Simulation summary

Calculations on SrBi2O6 (P-31m) with hybrid DFT (HSE06) yield a calculated minimum vertical gap between the valence and conduction bands of 3.05 eV, a crystal density of 6.97 g/cc and an energy above the convex hull of competing phases of 24 meV atom⁻¹. Calculations on hexagonal LiZnSb (P63mc) with a calculation of effective masses (r2SCAN on HSE06's structure, without spin-orbit coupling) yield a minimum eigenvalue of the hole effective-mass tensor of 0.08 m_e, a hole effective mass in the heaviest direction of 0.73 m_e, a separation ΔE between the top valence band and the next lower band at the hole band edge of 0.18 eV, a smallest splitting between the lowest and next conduction bands near the conduction band minimum of 0.45 eV, a minimum splitting between the top two valence bands near the VBM of 0.09 eV and an average effective mass of the heavier carrier (r2SCAN) of 0.21 m_e. With r2SCAN+D4, we obtain for scandium oxyfluoride (No. 166) a lowest optical phonon frequency at Γ of 188 1/cm, a frequency of the highest optical mode at the Γ point (LO–TO splitting included) of 688 1/cm and a minimum principal static dielectric constant εs,min of 15.30. With DFT (r2SCAN), we obtain for LiH (P63/mmc) an electronic dielectric permittivity εel (r2SCAN meta-GGA) of 3.25. As measured, LiH (NaCl type, Fm-3m) has an electronic permittivity of 3.6 (infrared reflectivity oscillator fit). Calculations on LiS2Sb (No. 15) with DFT (r2SCAN) yield an optical dielectric constant of 9.33, a lowest optical phonon frequency at Γ of 56 1/cm, a frequency of the highest optical mode at the Γ point (LO–TO splitting included) of 336 1/cm and a mean polar phonon frequency of 65 1/cm. Calculations on B2Na3O6Y (No. 19) with r2SCAN, Reuss's bound at 300 K yield a Reuss bulk modulus KR at 300 K (r2SCAN) of 63 GPa. Calculations on ordered GaSb0.25As0.25P0.5 (No. 82) with hybrid DFT (HSE06) yield a calculated minimum vertical gap between the valence and conduction bands of 1.47 eV, a crystal density of 4.87 g/cc and an energy above the convex hull of competing phases of 34 meV atom⁻¹. Calculations on AuCa3Na2Sb3 (No. 38) with hybrid DFT (HSE06) yield an energy above the convex hull of competing phases of 9 meV atom⁻¹. Calculations on Na2PbTl (No. 121) with a learned potential, which relaxed it where DFT didn't yield a MLIP-optimized volume of 28.98 Å³ per atom, a formation energy after relaxation with a machine-learned potential only of -0.073 eV per atom and a ΔE_hull from MLFF-only structural relaxation of 119 meV atom⁻¹. With r2SCAN+rVV10, we obtain for As2Mg2Pb (No. 164) a net spin moment of 0.00 μ_B/atom. Calculations on BGaMo (No. 63) with DFT (r2SCAN) yield a net spin moment of 0.00 μ_B/atom. Calculations on BaPdSb2 (Cmcm) with phonons alone in PBEsol, at 300 K yield an electron mean free path at 300 K of 8.6 nm. With r2SCAN+rVV10, we obtain for K2O2Sn (No. 19) a ΔEf of -1.60 eV per atom. Calculations on Zr2SiAs3 (P-4m2) with DFT (r2SCAN) yield a 300 K resistivity of 8-nm-wide square nanowires calculated with the r²SCAN functional of 43.0 micro-ohm cm. With DFT (r2SCAN), we obtain for zinc thioaluminate (No. 227) a crystal density of 3.27 g/cc, an energy above the convex hull of competing phases of -27 meV atom⁻¹ and a cohesive energy (E_coh) of 4.13 eV per atom. Measurements on ZnAl2S4 (Fd-3m) find a density of 3.3 g/cm³ (spinel). With DFT (r2SCAN), we obtain for Sr2YVO6 (P21/c) a ΔEf of -3.19 eV per atom.